| formula | space group | case | theory | calculated electronic band gap [eV] |
|---|---|---|---|---|
| Ta2W2S7Se | P3m1 | - | HSE06 | 0.00 |
| RuNi3 | I4/mmm | - | HSE06 | 0.00 |
| K3H2F | Immm | under an applied pressure of 1.5 GPa | r2SCAN | 4.32 |
| Al4GaN3O3 | Pmm2 | - | r²SCAN50 | 7.92 |
| Zr2N2Se | C2/m | - | GW (G₀W₀@r²SCAN) | 0.96 |
| LiTaNb2O8 | Cm | - | DD-r²SCANH | 4.70 |
| MgGa2SiN4 | I-42m | under an applied pressure of 9 GPa | HSE06 | 4.56 |
| Cu3Ga2 | C2/m | - | HSE06 | 0.00 |